Simulation summary

| formula | symmetry | system | functional | principal ¹³C hyperfine value (smallest in size) [MHz] | principal ¹³C hyperfine value (middle in size) [MHz] | principal ¹³C hyperfine value (largest in size) [MHz] | core-polarization part of the isotropic ¹³C hyperfine coupling [MHz] |
|---|---|---|---|---|---|---|---|
| C | Fd-3m | vacancy of C next to interstitial H, charge -2, spin 1/2, about Cs symmetry, nucleus: C with 4 C at 1.48 to 1.55 Å, 1.48 Å from the atom with the most spin, mean of 2 alike, the lower in isotropic coupling's size of 2 such | HSE06 | -12.8 | -15.2 | -15.6 | 1.79 |
| 4H-SiC | P63mc | interstitial C next to interstitial O, 4H polytype, charge -1, spin 1/2, about Cs symmetry, nucleus: C with 1 C at 1.41 Å and 2 Si at 1.76 to 1.82 Å, part of the defect and with the most spin | HSE06 | -11.1 | -11.6 | 150 | -62.0 |
| diamond cubic Si | - | platinum-carbon pair (Pt$_{Si}$–C$_{i}$), charge -1, spin 1/2, about Cs symmetry, nucleus: C with 3 Si at 1.81 to 1.87 Å, part of the defect and with the most spin | HSE06 | 7.56 | 8.95 | 161 | -60.2 |